DFT results

Formula & Symmetry & Case & Functional & Remark & Result \\
\hline
MoSi2 & I4/mmm & C11b structure, in shear on (013) along [100], other stresses relaxed & RPBE & not checked against measurements & shear strain (engineering) at peak stress 19.7 % \\
alpha-quartz SiO2 & P3221 & As on O's site & HSE06 & - & nearest-neighbour distance dNN of As (neighbour: O), charge +4 1.91 Å; As dopant offset from the lattice site at q = +4 1.36 Å; nearest-neighbour distance dNN of As (neighbour: O), charge +3 1.96 Å; As dopant offset from the lattice site at q = +3 1.40 Å; nearest-neighbour distance dNN of As (neighbour: O), charge +2 2.05 Å; As dopant offset from the lattice site at q = +2 1.08 Å \\
a-Al2O3 with an OH site density of 7.2 sites/nm² & - & trimethylgallium adsorbed on a full inhibitor layer of aniline (bound by aniline + OH* → C6H6N* + H2O; 4.5 per nm²), less one molecule per cell,, 1.11 nm² of surface per supercell & transition-state theory on rev-vdW-DF2//r²SCAN+rVV10 & not checked against measurements; one patch of a glass that a learned potential made; the slab has a lower form; with estimated vibrations & Arrhenius activation energy Ea,des for desorption of the intact molecule, T = 250 °C 0.66 eV; log10 of the molecular desorption rate constant in s⁻¹ at 150 °C 8.3; log10 of the molecular desorption rate constant in s⁻¹ at 250 °C 9.8; log10 of the molecular desorption rate constant in s⁻¹ at 350 °C 10.8 \\
CH3C* on Si/Ti-terminated Ti5Si3(0001) & - & slab area 1.44 × 10⁻¹⁴ cm² per cell & rev-vdW-DF2 & - & work function Φ at 4.2 nm⁻² 3.51 eV; Δq_Bader per adsorbate (mean, negative for electron gain) at 4.2 nm⁻² -1.51 e \\
SiMe3(NMe2) adsorbed on bare α-MoO3(010) & - & adsorbed without dissociation, 0.77/nm² & r²SCAN+rVV10 & the gap nearly closes, so it's sensitive to the cell and method; at best metastable, as a reacted form is lower in r2SCAN+rVV10 & closest-contact distance between adsorbate N and surface O atoms not bonded to each other 2.81 Å; largest Si-N bond length change upon adsorption 0.042 Å; largest Si-C bond length change upon adsorption -0.018 Å \\
gaseous Ti(NMe2)(OH) & - & name: (dimethylamido)(hydroxo)titanium & PBE0-D3(BJ)//ωB97X-D3(BJ) & not checked against measurements & first vertical ionization energy 6.30 eV; AIE 6.14 eV; EA_v 0.19 eV; EA_ad 0.28 eV; vertical detachment energy (VDE) of the anion 0.31 eV \\
amorphous oxide with a metal composition of In:Ga:Zn = 3:1:1 & - & In atom (bonded to 6 O; 2.50 Å from the defect) at an O vacancy holding two H (charge +2; as one H on metal and a hydroxyl; the missing O was bonded to 3 In; nearest metals In at 1.8 Å, In at 2.5 Å, In at 2.7 Å, Zn at 3.3 Å and In at 3.5 Å) & HSE06 on r²SCAN geometries & such values missed their lab check, which had only other elements; a learned potential made the glass & ¹¹⁵In quadrupolar coupling constant C_Q -316 MHz \\
the aqueous cleavage of the Si-N bond of Si(NH2)3-NHSiH3 (a cluster model of silicon nitride) by HF with H3PO4 & - & 3 further explicit waters, etchant at 1 mol/L, its parts already together, associative path & ωB97M-V/C-PCM//B3LYP-D4 & this method missed its lab check; in ωB97M-V/SMD it lies below a neighboring minimum, so is no barrier from that side & TS2 free energy referenced to the free reactants (H-transfer step, T = 25 °C) -55.7 kJ mol⁻¹; relative Gibbs energy of TS4 (hydrogen transfer, 25 °C, separated reactants taken as zero) -75.8 kJ mol⁻¹ \\
the gas-phase dissociative ionization e⁻ + WOS → WS⁺ + O + 2 e⁻ & - & - & B2GP-PLYP-D3(BJ)//ωB97X-D3(BJ) & not checked against measurements; a ground state's spin is unsure; spin-contaminated & thermodynamic energy threshold E_thr at 0 K 14.74 eV \\
polar o-Hf0.5Zr0.5O2 with 6.25% of the cations replaced by Y and 1.56% of the O sites left vacant as compensation & - & (111) film, εxx = εyy = -1%, single SQS cell (Hf15Zr15Y2O63), lowest unconstrained switching pathway found, 32 f.u. switched & PBEsol & not checked against measurements; its saddle is one of uniform reversal & energy barrier to polarisation reversal, ΔEb 40.2 meV per formula unit \\
amorphous Si3N4 with 4.3 NH2 and 4.3 NH per nm² versus amorphous SiO2 with 4.1 OH per nm² & - & initial uptake of (ethylcyclopentadienyl)(pyrrolyl)ruthenium with no inhibitor, precursor at 10 Pa & transition-state theory on r²SCAN+rVV10 (no better than guessing on published processes) & this method missed its lab check on sticking probabilities; first steps on ideal surfaces, not a film's selectivity; one patch of a glass that a learned potential made; the limits are for a further step that takes 1 s or no time; the slab has a lower form; this approach missed its lab check on selectivity; uptake on SiO2 is rough & lower limit of log10 of the uptake rate on Si3N4 over that on SiO2 at 150 °C -18.4; upper limit of log10 of the uptake rate on Si3N4 over that on SiO2 at 150 °C -11.3 \\
tetragonal (P42/nmc) HfO2 with Al on 12.5% of the cation sites and compensating vacancies on 3.12% of the O sites & - & clamped to the polar phase's (001) plane at -2% biaxial strain, in its own lowest orientation, one quasi-random Hf28Al4O62 cell & r²SCAN & the same calculation in r2SCAN+rVV10 missed its lab check; the tetragonal cell is distorted, and is tetragonal only on average & mean static relative permittivity at constant strain 24.3; static ε33^S/ε0 (axis 3 along both the film normal and the fourfold axis) 18.0; smallest principal component of the clamped static dielectric tensor 17.7; intermediate principal value of the clamped static dielectric tensor 22.9; ε_max^S (static, largest principal value) 32.4 \\
gaseous Ru(dmbd)(CO) & - & name: carbonyl(2,3-dimethylbutadiene)ruthenium & ωB97M-V//ωB97X-D3(BJ) & - & change in cation energy upon geometry optimization from the neutral structure -0.70 eV; anion relaxation energy (E_relaxed − E_neutral geometry) -0.25 eV \\
Mn migration in bulk fcc Cu & - & - & PBEsol & the same calculation in r2SCAN missed its lab check & Q (formation + migration) 2.03 eV \\
amorphous oxide with a metal composition of In:Ga:Zn = 5:1:6 & - & In atom (bonded to 5 O; to 6 O without the defect; 3.45 Å from the defect) at an O vacancy (charge 0; the missing O was bonded to 1 In, 1 Ga and 1 Zn; nearest metals Zn at 1.5 Å, Ga at 1.7 Å, In at 2.7 Å, Zn at 3.2 Å and Zn at 3.4 Å) & r²SCAN & such values missed their lab check, which had only other elements; a learned potential made the glass; it may ionize in a larger cell; the sign means little, as η is near 1 & ¹¹⁵In quadrupolar coupling constant C_Q 205 MHz; ηQ 0.94 \\
an extra Na atom in hydrogenated amorphous silicon carbonitride (SiCN:H) with 39% H & - & charge +1, mean over cells & r²SCAN & not checked against measurements; the glass is a bond-switching model & energy barrier to migrate 10 Å from the most stable site 0.85 eV \\
w-AlN with 4.17% P on the anion sublattice & - & Al48P2N46 supercell, zero stress, monodomain & r²SCAN & the same calculation in r2SCAN+rVV10 missed its lab check & d33 piezoelectric coefficient 5.0 pm/V; d31 piezoelectric coefficient -2.0 pm/V; d15 piezoelectric coefficient -2.4 pm/V; film piezoelectric modulus d33,f under substrate clamping, along c 3.97 pm/V \\
amorphous oxide with a metal composition of In:Ga:Zn = 1:1:4 & - & Ga atom (bonded to 4 O; 3.45 Å from the defect) at interstitial H (charge -1; as H on metal; nearest metals Ga at 1.6 Å, Zn at 2.6 Å, Zn at 2.9 Å, Zn at 3.0 Å and Zn at 3.0 Å) & r²SCAN & not checked against measurements; a learned potential made the glass; usually not the lowest form at this charge; without the cell's charged background, about 0.2 eV higher per unit of positive charge; with the core hole its sign may differ & initial-state chemical shift of the Ga 1s binding energy from its mean in the defect-free film 0.10 eV; initial-state Ga 1s core-level binding energy shift relative to the same atom in the defect-free structure 0.02 eV \\
gas-phase reaction CuI + CH3OH → Cu(CH3O) + HI & - & - & collision-limit rate theory on PBE0-D3(BJ)//ωB97X-D3(BJ) & the same calculation in ωB97M-V missed its lab check on rates; no saddle was found, and the real rate may be far lower & common logarithm of an upper bound on the second-order rate coefficient in cm³ molecule⁻¹ s⁻¹ at 100 °C in the infinite-pressure limit -34.2; common logarithm of an upper bound on the second-order rate coefficient in cm³ molecule⁻¹ s⁻¹ at 200 °C in the infinite-pressure limit -29.0; common logarithm of an upper bound on the second-order rate coefficient in cm³ molecule⁻¹ s⁻¹ at 300 °C in the infinite-pressure limit -25.5; common logarithm of an upper bound on the second-order rate coefficient in cm³ molecule⁻¹ s⁻¹ at 400 °C in the infinite-pressure limit -23.1 \\
wz-ZnO with a cation-site Mg concentration of 33.3% & - & ε = +1% (biaxial), (0001) film, Zn32Mg16O48 SQS supercell, collective wurtzite-to-wurtzite inversion via the layered-hexagonal geometry & PBEsol & - & Psp (half the switching charge along c) 78.1 μC/cm² \\
Al2SiO5 with an amorphous structure & - & reaction Si-O + NH3 → Si-NH2 + H-O of one molecule with one Si-O bond, in the product formed at one bond taken as typical, 1.61 Å long, attacked Si 4-fold coordinated by O, leaving O attached to 1 Si and 1 Al at 150° from the bond & r²SCAN+rVV10 & a learned potential made the glass; other bonds change too; the attacked bond doesn't fully break & net Bader charge of the silicon atom under attack 3.23 e; QTAIM charge of the leaving O atom -1.54 e; q_Bader(N of the molecule) -1.62 e; AIM charge on the hydrogen atom being transferred 0.67 e \\
nitrogen incorporated in place of oxygen in an amorphous oxide of In, Ga and Zn in the atomic ratio 5:1:3 & - & O site with Zn–O = 2.06 Å and In–O = 2.09, 2.12, 2.46 Å before defect formation & DD-PBE0 & a learned potential made the glass; not checked against measurements, and a related check on crystals missed; one site in one model & ΔE for filling V_O with ½N2 (q = 0 → -1, EF = E_CBM, negative if favorable) 0.81 eV \\
splitting of chemisorbed CH3C(CH3)NCCH2 into adsorbed CH3C(CH2)NCCH2 and a hydrogen adatom on Si-terminated CoSi2(111) & - & - & harmonic transition-state theory on optB88-vdW//rev-vdW-DF2 & the same calculation in rev-vdW-DF2 missed its lab check on barriers & 200 °C forward rate constant, log10(k/s⁻¹) 4.7; 300 °C forward rate constant, log10(k/s⁻¹) 6.0; 400 °C forward rate constant, log10(k/s⁻¹) 6.9; log10 of the reverse reaction rate per site in s⁻¹ at unit coverages and 300 °C 6.6 \\
clean (-111)-oriented monoclinic ZrO2 surface & - & N atom (in C9H24HfN3; bonded to 2 C and Hf) of the adsorbed product of the step Hf(NEtMe)4 → Hf(NEtMe)3* + NEtMe*, surface coverage 0.75 nm⁻² & r²SCAN ΔSCF on r²SCAN+rVV10 geometries & its lab check passed, but had no case like this; the product may have lower forms & N 1s BE (vs. E_vac of the adsorbate-free surface, one-point calibration to experiment) 402.82 eV \\
zinc-blende AsGa & F-43m & nearest-neighbor Vac_{As}–Vac_{Ga} pair, lowest-energy configuration for each charge state & HSE06 & - & Fermi level above EV at which the stable charge state changes between +1 and 0, for a hydrostatic volume change of -1.5% 0.086 eV; Fermi level above EV at which the stable charge state changes between +1 and 0, for a hydrostatic volume change of +1.5% 0.134 eV; Ev-referenced +1/0 charge-state transition energy at -2% biaxial strain in the (001) plane, most favourable orientation 0.088 eV; Ev-referenced +1/0 charge-state transition energy at +2% biaxial strain in the (001) plane, most favourable orientation 0.061 eV; CTL (+1/0) from the valence band edge at -1% strain, [110] uniaxial loading, most favourable orientation 0.056 eV; CTL (+1/0) from the valence band edge at +1% strain, [110] uniaxial loading, most favourable orientation 0.105 eV \\
Zn/Ti co-doped rocksalt GaN with 16.7% Zn and 16.7% Ti on the cation sites & - & unstressed, disorder represented by a single Ga32Zn8Ti8N48 quasirandom cell & HSE06 on r²SCAN+rVV10 geometries & the same calculation in r2SCAN+rVV10 missed its lab check & ΔE relative to wurtzite 636.9 meV per formula unit \\
cubic InP & F-43m & Ni_{In} center, dopant-favourable growth limit, (Δμ_Ni, Δμ_In) = (-0.65, -0.37) eV with respect to the elements & r²SCAN+rVV10 with HSE06 band edges & not checked against measurements & ΔEf(q = 0) with the Fermi energy at the VBM 2.05 eV; ΔEf(q = -1) with the Fermi energy at the VBM 2.66 eV; ΔEf(q = -2) with the Fermi energy at the VBM 4.07 eV; ΔEf(q = -3) with the Fermi energy at the VBM 6.09 eV; E_form (EF at midgap) 1.95 eV \\
clean (010) face of orthorhombic NiSi (Pnma, shortest axis b) & - & S atom (in CH3S; bonded to C, and to 2 Si of the surface) of reacted MeSH (split into CH3S (on Si) and H (on Si)), surface coverage 0.89 nm⁻² & PBEsol ΔSCF on r²SCAN+rVV10 geometries & not checked against measurements; the thin slab distorts; the surface is metastable, as it has a lower form; other products may be lower & core-level S 2p3/2 binding-energy shift (relative to S bonded to H and C in gaseous MeSH, after adding the adsorbate-free surface's work function) -1.87 eV \\
SiH4 adsorbed on the hydroxylated monoclinic HfO2 (001) surface (7.6 bridging OH/nm²) & - & adsorbed without dissociation, 0.95/nm² & r²SCAN+rVV10 & - & closest-contact distance between adsorbate H and surface Hf atoms not bonded to each other 2.76 Å; largest Si-H bond length change upon adsorption 0.013 Å \\
amorphous oxide with a metal composition of In:Ga:Zn = 1:3:6 & - & O atom (bonded to 1 In, 1 Ga and 2 Zn; to 1 In, 1 Ga and 1 Zn without the defect; 3.15 Å from the defect) at an O vacancy (charge 0; the missing O was bonded to 1 In, 1 Ga and 2 Zn; nearest metals Ga at 1.7 Å, Zn at 1.7 Å, Zn at 1.9 Å, In at 2.8 Å and Ga at 3.5 Å) & LAK on r²SCAN geometries & such values missed their lab check; a learned potential made the glass & ¹⁷O quadrupolar coupling constant C_Q 3.29 MHz \\
dissociation of adsorbed Ti(NH3)Cl3 into adsorbed Ti(NH2)Cl3 and H on the N/Ti-terminated TiN(100) surface & - & - & harmonic transition-state theory on optB88-vdW//rev-vdW-DF2 & the same calculation in rev-vdW-DF2 missed its lab check on barriers & 200 °C forward rate constant, log10(k/s⁻¹) 7.8; 300 °C forward rate constant, log10(k/s⁻¹) 8.5; 400 °C forward rate constant, log10(k/s⁻¹) 9.1; log10 of the reverse reaction rate per site in s⁻¹ at unit coverages and 300 °C 1.9 \\
amorphous Ga-Zn-O with Ga:Zn = 2:1 & - & Ga atom (neighbours O at 1.83, 1.86 and 1.88 Å; nearest metal Ga at 3.12 Å; 1.86 Å from the defect) with the most spin in its sphere at an O vacancy (charge +1; the missing O was bonded to 3 Ga; nearest metals Ga at 1.9 Å, Ga at 2.1 Å, Ga at 2.4 Å, Ga at 2.8 Å and Zn at 3.1 Å) & LAK on r²SCAN geometries & a learned potential made the glass; this form is never the stable one in HSE06 & Ns↑ − Ns↓ in the atom's PAW sphere 0.094 electrons; p spin population ρp inside the atom's PAW sphere 0.091 electrons; spin-up minus spin-down d occupation in the atom's PAW sphere 0.008 electrons \\